We ran DFT-PBEsol on TiCuAl2 (P-6m2) and found that its resistivity times mean free path, ρλ (mean over directions) is 15.37 10⁻¹⁶ Ω m², its resistivity times mean free path, ρλ (in the basal plane) is 11.17 10⁻¹⁶ Ω m², its resistivity times mean free path, ρλ (along c) is 61.90 10⁻¹⁶ Ω m², its Poisson's ratio (Hill average) is 0.242, its longitudinal speed of sound in a polycrystal is 6.803 km/s and its transverse speed of sound in a polycrystal is 3.971 km/s.

When trigonal Nb2Mo (P-3m1) is calculated with DFT-r2SCAN, the resistivity times mean free path, ρλ (mean over directions) is 5.464 10⁻¹⁶ Ω m², the resistivity times mean free path, ρλ (in the basal plane) is 5.489 10⁻¹⁶ Ω m², the resistivity times mean free path, ρλ (along c) is 5.415 10⁻¹⁶ Ω m², the Poisson's ratio (Hill average) is 0.375, the longitudinal speed of sound in a polycrystal is 5.476 km/s and the transverse speed of sound in a polycrystal is 2.446 km/s.

We ran DFT-PBEsol on rhombohedral HfNbB2 (R-3m) and found that its resistivity times mean free path, ρλ (mean over directions) is 9.550 10⁻¹⁶ Ω m², its resistivity times mean free path, ρλ (in the basal plane) is 9.512 10⁻¹⁶ Ω m², its resistivity times mean free path, ρλ (along c) is 9.627 10⁻¹⁶ Ω m², its Poisson's ratio (Hill average) is 0.253, its longitudinal speed of sound in a polycrystal is 6.313 km/s and its transverse speed of sound in a polycrystal is 3.632 km/s.

We ran DFT-r2SCAN on trigonal TaVC (P3m1) and found that its resistivity times mean free path, ρλ (mean over directions) is 23.05 10⁻¹⁶ Ω m², its resistivity times mean free path, ρλ (in the basal plane) is 24.38 10⁻¹⁶ Ω m², its resistivity times mean free path, ρλ (along c) is 20.80 10⁻¹⁶ Ω m², its Poisson's ratio (Hill average) is 0.284, its longitudinal speed of sound in a polycrystal is 6.186 km/s and its transverse speed of sound in a polycrystal is 3.397 km/s.

When tetragonal RuIrGeSi (P4mm) is calculated with DFT-PBEsol, the resistivity times mean free path, ρλ (mean over directions) is 10.07 10⁻¹⁶ Ω m², the resistivity times mean free path, ρλ (in the basal plane) is 10.16 10⁻¹⁶ Ω m², the resistivity times mean free path, ρλ (along c) is 9.883 10⁻¹⁶ Ω m², the Poisson's ratio (Hill average) is 0.381, the longitudinal speed of sound in a polycrystal is 5.158 km/s and the transverse speed of sound in a polycrystal is 2.265 km/s.

We ran DFT-PBEsol on trigonal MoNbSi (P3m1) and found that its resistivity times mean free path, ρλ (mean over directions) is 8.237 10⁻¹⁶ Ω m², its resistivity times mean free path, ρλ (in the basal plane) is 8.288 10⁻¹⁶ Ω m², its resistivity times mean free path, ρλ (along c) is 8.136 10⁻¹⁶ Ω m², its Poisson's ratio (Hill average) is 0.385, its longitudinal speed of sound in a polycrystal is 5.698 km/s and its transverse speed of sound in a polycrystal is 2.467 km/s.

When breithauptite (NiSb) (P63/mmc) is calculated with DFT-r2SCAN, the resistivity times mean free path, ρλ (mean over directions) is 10.20 10⁻¹⁶ Ω m², the resistivity times mean free path, ρλ (in the basal plane) is 9.981 10⁻¹⁶ Ω m², the resistivity times mean free path, ρλ (along c) is 10.68 10⁻¹⁶ Ω m², the Poisson's ratio (Hill average) is 0.297, the longitudinal speed of sound in a polycrystal is 4.804 km/s and the transverse speed of sound in a polycrystal is 2.580 km/s.

We ran DFT-PBEsol on tetragonal HfZrCSi (P4/mmm) and found that its resistivity times mean free path, ρλ (mean over directions) is 30.80 10⁻¹⁶ Ω m², its resistivity times mean free path, ρλ (in the basal plane) is 27.90 10⁻¹⁶ Ω m², its resistivity times mean free path, ρλ (along c) is 38.89 10⁻¹⁶ Ω m², its Poisson's ratio (Hill average) is 0.254, its longitudinal speed of sound in a polycrystal is 5.910 km/s and its transverse speed of sound in a polycrystal is 3.393 km/s.

We ran DFT-PBEsol on tetragonal NbRuRhAl (P4mm) and found that its resistivity times mean free path, ρλ (mean over directions) is 10.42 10⁻¹⁶ Ω m², its resistivity times mean free path, ρλ (in the basal plane) is 9.946 10⁻¹⁶ Ω m², its resistivity times mean free path, ρλ (along c) is 11.52 10⁻¹⁶ Ω m², its Poisson's ratio (Hill average) is 0.321, its longitudinal speed of sound in a polycrystal is 6.129 km/s and its transverse speed of sound in a polycrystal is 3.149 km/s.

When trigonal NbTaN2 (P-3m1) is calculated with DFT-PBEsol, the resistivity times mean free path, ρλ (mean over directions) is 15.70 10⁻¹⁶ Ω m², the resistivity times mean free path, ρλ (in the basal plane) is 15.02 10⁻¹⁶ Ω m², the resistivity times mean free path, ρλ (along c) is 17.24 10⁻¹⁶ Ω m², the Poisson's ratio (Hill average) is 0.247, the longitudinal speed of sound in a polycrystal is 7.227 km/s and the transverse speed of sound in a polycrystal is 4.189 km/s.

When hexagonal NaCu2 (P6/mmm) is calculated with DFT-r2SCAN, the resistivity times mean free path, ρλ (mean over directions) is 12.24 10⁻¹⁶ Ω m², the resistivity times mean free path, ρλ (in the basal plane) is 9.854 10⁻¹⁶ Ω m², the resistivity times mean free path, ρλ (along c) is 23.77 10⁻¹⁶ Ω m², the Poisson's ratio (Hill average) is 0.298, the longitudinal speed of sound in a polycrystal is 3.464 km/s and the transverse speed of sound in a polycrystal is 1.859 km/s.

When trigonal NiCuAl (P3m1) is calculated with DFT-PBEsol, the resistivity times mean free path, ρλ (mean over directions) is 8.651 10⁻¹⁶ Ω m², the resistivity times mean free path, ρλ (in the basal plane) is 8.934 10⁻¹⁶ Ω m², the resistivity times mean free path, ρλ (along c) is 8.136 10⁻¹⁶ Ω m², the Poisson's ratio (Hill average) is 0.328, the longitudinal speed of sound in a polycrystal is 5.804 km/s and the transverse speed of sound in a polycrystal is 2.938 km/s.

We ran DFT-PBEsol on tetragonal TiRu2Ta (P4/mmm) and found that its resistivity times mean free path, ρλ (mean over directions) is 9.536 10⁻¹⁶ Ω m², its resistivity times mean free path, ρλ (in the basal plane) is 9.854 10⁻¹⁶ Ω m², its resistivity times mean free path, ρλ (along c) is 8.957 10⁻¹⁶ Ω m², its Poisson's ratio (Hill average) is 0.356, its longitudinal speed of sound in a polycrystal is 5.475 km/s and its transverse speed of sound in a polycrystal is 2.587 km/s.

We ran DFT-PBEsol on tetragonal TaRuRhCu (P4mm) and found that its resistivity times mean free path, ρλ (mean over directions) is 15.20 10⁻¹⁶ Ω m², its resistivity times mean free path, ρλ (in the basal plane) is 12.97 10⁻¹⁶ Ω m², its resistivity times mean free path, ρλ (along c) is 23.16 10⁻¹⁶ Ω m², its Poisson's ratio (Hill average) is 0.328, its longitudinal speed of sound in a polycrystal is 5.384 km/s and its transverse speed of sound in a polycrystal is 2.725 km/s.

We ran DFT-PBEsol on tetragonal TaCo2Al (P4/mmm) and found that its resistivity times mean free path, ρλ (mean over directions) is 8.347 10⁻¹⁶ Ω m², its resistivity times mean free path, ρλ (in the basal plane) is 8.416 10⁻¹⁶ Ω m², its resistivity times mean free path, ρλ (along c) is 8.213 10⁻¹⁶ Ω m², its Poisson's ratio (Hill average) is 0.300, its longitudinal speed of sound in a polycrystal is 5.689 km/s and its transverse speed of sound in a polycrystal is 3.043 km/s.

We ran DFT-r2SCAN on RuCuAl2 (P4/mmm) and found that its resistivity times mean free path, ρλ (mean over directions) is 12.13 10⁻¹⁶ Ω m², its resistivity times mean free path, ρλ (in the basal plane) is 11.81 10⁻¹⁶ Ω m², its resistivity times mean free path, ρλ (along c) is 12.80 10⁻¹⁶ Ω m², its Poisson's ratio (Hill average) is 0.263, its longitudinal speed of sound in a polycrystal is 6.624 km/s and its transverse speed of sound in a polycrystal is 3.755 km/s.

When γ-TiAl (P4/mmm) is calculated with DFT-r2SCAN, the resistivity times mean free path, ρλ (mean over directions) is 9.155 10⁻¹⁶ Ω m², the resistivity times mean free path, ρλ (in the basal plane) is 8.521 10⁻¹⁶ Ω m², the resistivity times mean free path, ρλ (along c) is 10.75 10⁻¹⁶ Ω m², the Poisson's ratio (Hill average) is 0.233, the longitudinal speed of sound in a polycrystal is 7.643 km/s and the transverse speed of sound in a polycrystal is 4.511 km/s. Experimentally, TiAl (γ, P4/mmm) has a Poisson's ratio of 0.238.

When tetragonal NbCoCuAl (P4mm) is calculated with DFT-PBEsol, the resistivity times mean free path, ρλ (mean over directions) is 11.37 10⁻¹⁶ Ω m², the resistivity times mean free path, ρλ (in the basal plane) is 8.806 10⁻¹⁶ Ω m², the resistivity times mean free path, ρλ (along c) is 27.25 10⁻¹⁶ Ω m², the Poisson's ratio (Hill average) is 0.295, the longitudinal speed of sound in a polycrystal is 6.184 km/s and the transverse speed of sound in a polycrystal is 3.336 km/s.

When rhombohedral TiVC (R3m) is calculated with DFT-PBEsol, the resistivity times mean free path, ρλ (mean over directions) is 8.750 10⁻¹⁶ Ω m², the resistivity times mean free path, ρλ (in the basal plane) is 9.535 10⁻¹⁶ Ω m², the resistivity times mean free path, ρλ (along c) is 7.513 10⁻¹⁶ Ω m², the Poisson's ratio (Hill average) is 0.384, the longitudinal speed of sound in a polycrystal is 6.833 km/s and the transverse speed of sound in a polycrystal is 2.968 km/s.

When gray antimony (Sb) (+1% biaxial strain in the (10-10) plane) is calculated with DFT-r2SCAN, the resistivity times mean free path, ρλ (mean over directions) is 127.4 10⁻¹⁶ Ω m², the energy relative to the unstrained cell is 1.183 meV/atom and the mean in-plane stress, positive in tension is 0.559 GPa.

When Ag2InAu (P4/mmm) is calculated with DFT-PBEsol, the resistivity times mean free path, ρλ (mean over directions) is 9.360 10⁻¹⁶ Ω m², the resistivity times mean free path, ρλ (in the basal plane) is 8.929 10⁻¹⁶ Ω m², the resistivity times mean free path, ρλ (along c) is 10.36 10⁻¹⁶ Ω m² and the Poisson's ratio (Hill average) is 0.399.

When ZrTaCN (P3m1) is calculated with DFT-PBEsol, the resistivity times mean free path, ρλ (mean over directions) is 17.91 10⁻¹⁶ Ω m², the resistivity times mean free path, ρλ (in the basal plane) is 24.97 10⁻¹⁶ Ω m², the resistivity times mean free path, ρλ (along c) is 11.45 10⁻¹⁶ Ω m², the Poisson's ratio (Hill average) is 0.258, the longitudinal speed of sound in a polycrystal is 6.900 km/s and the transverse speed of sound in a polycrystal is 3.940 km/s.

We ran DFT-r2SCAN on Li3Au (Fm-3m) (-1.5% uniaxial strain along [001]) (remark: doubtful: the differences between the cells may be largely numerical noise or rounding) and found that its resistivity times mean free path, ρλ (mean over directions) is 12.30 10⁻¹⁶ Ω m², its resistivity times mean free path, ρλ (in the basal plane) is 12.29 10⁻¹⁶ Ω m² and its resistivity times mean free path, ρλ (along c) is 12.33 10⁻¹⁶ Ω m².

When hexagonal IrCu (P-6m2) is calculated with DFT-PBEsol, the resistivity times mean free path, ρλ (mean over directions) is 6.391 10⁻¹⁶ Ω m², the resistivity times mean free path, ρλ (in the basal plane) is 5.924 10⁻¹⁶ Ω m², the resistivity times mean free path, ρλ (along c) is 7.590 10⁻¹⁶ Ω m², the Poisson's ratio (Hill average) is 0.339, the longitudinal speed of sound in a polycrystal is 4.921 km/s and the transverse speed of sound in a polycrystal is 2.429 km/s.